- GeNa₂O₆Te (space group #163): r2SCAN calculated SOC-corrected minimum direct gap 3.82 eV
- double perovskite MgO₆Sr₂U: r2SCAN calculated SOC-corrected minimum direct gap 2.09 eV
- strontium titanium tin oxide Sr₂TiSnO₆ (space group #12): r2SCAN calculated SOC-corrected minimum direct gap 3.56 eV
- AcClO (space group #129): r2SCAN calculated SOC-corrected minimum direct gap 4.82 eV
- Pb2Ti3O8 (space group C2/m): r²SCAN+rVV10 calculated SOC-corrected minimum direct gap 2.02 eV
- Cd3Zn2TeSe4 (space group Imm2): r²SCAN+rVV10 calculated SOC-corrected minimum direct gap 0.76 eV
- ClF₈Ta (space group #54): r²SCAN+rVV10 calculated SOC-corrected minimum direct gap 4.00 eV
- lithium rhenium oxide Li₅ReO₆ (space group #12): r2SCAN calculated SOC-corrected minimum direct gap 2.65 eV
- IrS₄Sb (space group #12): r²SCAN+rVV10 calculated SOC-corrected minimum direct gap 1.46 eV